First-principles data

Within r2SCAN, Ba2ScHO3 [P4/nmm] is found to have a NN Sc–O separation of 2.00 angstrom, a NN Sc–H separation of 2.57 angstrom and a NN Ba–O separation of 2.64 angstrom.
Within r2SCAN, Zn2RhO4 [P4122] is found to have a NN Zn–O separation of 1.96 angstrom and a NN Rh–O separation of 1.98 angstrom.
The 189Os nuclear gamma resonance (NGR) spectrum of Na2TlOsBr8 [P2/m] was studied in r2SCAN+rVV10, where its δ(Os) relative to the ¹⁸⁹Ir source equals 1.50 mm/s.
Within r2SCAN, ScZrFe2Ge2C [Cm] is found to have a Drude plasma energy ħΩ_p of 2.30 eV, a Fermi-surface rms average of vF of 2.98 ×10⁵ m/s, a figure of merit ρ0λ of 29.3 ×10⁻¹⁶ Ω m², a min. plasma freq. of 2.06 eV, a maximum plasma frequency of 2.47 eV and a ρλ along the most favorable axis of 25.8 ×10⁻¹⁶ Ω m².
BaMnAsO6 [P312] was studied in r2SCAN+U, where its local magnetic moment on Mn equals 2.41 μB and its local magnetic moment on O equals -0.12 μB.
Within r2SCAN, Ca2MgPt2In3 [Cm] is found to have an average volume per atom of 22.6 Å^3/atom.
Within r2SCAN, Sc2RuGa3 [P63/mmc] is found to have an absorptive part ε2 of the interband dielectric function averaged from 800 to 2500 nm of 31.
Within r2SCAN, CaZrPt [P4/nmm] is found to have a wavelength of the dip in R(λ) of 460 nm and a reflectance at the local minimum of the reflection spectrum of 25 %.